crystal & system & functional & remark & result \\
\hline
a-SiO$_2$, surface OH number density = 4.1 per nm² & etch step (*O)3SiF + HF(g) → (*O)2SiF2 + *OH (HF breaking the Si-O back bond), reactant-state bonds at one Si centre: r(Si–F) = 1.58 Å, r(Si–O) = 1.60/1.61/1.63 Å, cell area = 1.45 nm² & transition-state theory on ωB97M-V//r²SCAN+rVV10 & r2SCAN+rVV10 missed its lab check on barriers; one patch of a glass that a learned potential made; one site of one small amorphous model; the reference surface relaxed to a lower form; the surface is metastable, as it has a lower form & log10 of the rate of crossing the barrier in s⁻¹ (from the gas at 1 Torr, per free site, 25 °C) -12.1; log10 of the rate of crossing the barrier in s⁻¹ (from the gas at 1 Torr, per free site, 250 °C) -5.9; log10 of the rate of crossing the barrier in s⁻¹ (from the gas at 1 Torr, per free site, 600 °C) -2.5; log10 of the rate constant of crossing the barrier in s⁻¹ (from the adsorbed state, 25 °C) -8.6; log10 of the rate constant of crossing the barrier in s⁻¹ (from the adsorbed state, 250 °C) 0.3; log10 of the rate constant of crossing the barrier in s⁻¹ (from the adsorbed state, 600 °C) 5.1 \\
Si(100)-2×1 with the dangling bond of every dimer atom saturated by one F & etch step (*Si)SiF3 + HCl(g) → *SiH + SiClF3(g) (HCl breaking the last Si-Si back bond; once the site has reacted with 2 F2), periodic slab with a lateral area of 1.18 nm² & transition-state theory on rev-vdW-DF2//r²SCAN+rVV10 & r2SCAN+rVV10 missed its lab check on barriers & log10 of the rate of crossing the barrier in s⁻¹ (from the gas at 1 Torr, per free site, 25 °C) -21.4; log10 of the rate of crossing the barrier in s⁻¹ (from the gas at 1 Torr, per free site, 250 °C) -11.0; log10 of the rate of crossing the barrier in s⁻¹ (from the gas at 1 Torr, per free site, 600 °C) -5.4; log10 of the rate constant of crossing the barrier in s⁻¹ (from the adsorbed state, 25 °C) -14.3 \\
otherwise H-terminated Si(001)-(2×1) & reaction SiH3Cl(g) → SiH3* + Cl* (dissociative adsorption; SiH3 goes to the Ge atom and Cl to the Si atom) at the two atoms of one dimer (bare Si and bare Ge), 2.36 nm² slab cell & transition-state theory on rev-vdW-DF2//r²SCAN+rVV10 & r2SCAN+rVV10 missed its lab check on barriers & log10 of the rate of crossing the barrier in s⁻¹ (from the gas at 1 Torr, per free site, 400 °C) 2.4; log10 of the rate of crossing the barrier in s⁻¹ (from the gas at 1 Torr, per free site, 600 °C) 2.3; log10 of the rate of crossing the barrier in s⁻¹ (from the gas at 1 Torr, per free site, 800 °C) 2.3; log10 of the rate of crossing the barrier in s⁻¹ (from the gas at 1 Torr, per free site, 1000 °C) 2.3; log10 of the rate constant of crossing the barrier in s⁻¹ (from the adsorbed state, 400 °C) 9.9; log10 of the rate constant of crossing the barrier in s⁻¹ (from the adsorbed state, 600 °C) 10.4 \\